With PBE, we obtain for a sheet of SnSe (remark: doubtful) an ionization energy of 6.2 eV.